Computed values

[GAM] ZnMg3CsPAs2 (No. 25), -1% (010) biaxial strain: median optical excitation energy = 3.857 eV, strain energy Es = 1.317 meV per atom, avg. in-plane stress (+ = tension) = -0.726 GPa
[DFT-PBEsol] Bi2NaLiS4 (No. 10): ΔEf = -0.77 eV atom⁻¹
[DFT-PBEsol] ZnRb2Cl2Br2 (No. 139): average volume per atom = 29.4 Å³/atom
[v2-sregTM] In2Ag2Y (No. 139): D(E) averaged from about 0.2 eV below to about 0.2 eV above EF = 0.495 states/eV per atom
[DFT-HSE06] V5W4Nb (No. 123), using the NbW4Mo5 cell parameters: D(E) averaged from about 0.2 eV below to about 0.2 eV above EF = 0.909 states/eV per atom
[DD-r²SCANH] H4Hg2N2BrCl (No. 25), -1.2% (001) biaxial strain: calculated band gap = 4.49 eV
[DFT-PBEsol] NbTaAs2 (No. 44), -2.4% (001) biaxial strain: strain energy Es = 20.69 meV per atom, avg. in-plane stress (+ = tension) = -8.072 GPa
[DFT-PBEsol] Mg2C3 (Pnnm): median optical excitation energy = 4.621 eV
[r²SCAN+D3(BJ)] SbGa3P2As2 (No. 8): calculated band gap = 0.00 eV
[rVV10] C3H3N7S3 (P-1), at 4.5 GPa: average volume per atom = 11.3 Å³/atom
[PET-OMat-S (machine-learned potential)] HgBe3S4 (No. 215): shear modulus (VRH average) = 37.73 GPa, Young's modulus E in the Hill approximation = 97.77 GPa, C11 = 118.9 GPa, C12 = 60.12 GPa, C44 = 44.62 GPa, Poisson's ratio (Voigt–Reuss–Hill average) = 0.295
[DFT (LDA)] UCuSb2 (P4/nmm): ΔEf = -0.13 eV atom⁻¹
[DFT-r2SCAN] Ni2Cu4Pt (No. 2): D(E) averaged from about 0.2 eV below to about 0.2 eV above EF = 0.690 states/eV per atom
[DFT (LDA)] Pd8W (No. 139), using the WRu8 cell parameters: calculated band gap = 0.00 eV
[DFT-r2SCAN] ZrHfB (No. 10), +0.8% (001) biaxial strain: D(E) averaged from about 0.4 eV below to about 0.4 eV above EF = 0.561 states/eV per atom, strain energy Es = 2.081 meV per atom, avg. in-plane stress (+ = tension) = 2.506 GPa
[DFT-r2SCAN] Bi2Cu4AgNi5 (No. 8): mean distance between the bismuth site and the 14 closest atoms = 2.817 Å
[DFT-r2SCAN] Pb4MgSSe4 (No. 87): mh* (harmonic average over directions) = 0.225 mₑ
[N12] AgWZr2 (No. 123): average volume per atom = 19.3 Å³/atom
[rVV10] SiH4 (I-43m), -2.4% biaxial strain in the (111) plane, other dimensions held: strain energy Es = 0.791 meV per atom, avg. in-plane stress (+ = tension) = -0.449 GPa
[HSE06+D3] ZrBr2Cl (No. 38): calculated band gap = 1.19 eV
[DFT-PBEsol] Cu6Ni2Co3Rh (No. 139): compression modulus = 199 GPa
[AM05] VFeO4 (No. 12) (remark: not the ground state): magnetization M = 0.76 μB/atom
[DFT-PBEsol] MnScSi (No. 62): D(E) averaged from about 0.4 eV below to about 0.4 eV above EF = 0.836 states/eV per atom, highest spin magnetic moment among all atomic sites = 1.971 μB
[DFT-r2SCAN] LaSiO (No. 12), using the GdSiO cell parameters: calculated band gap = 0.51 eV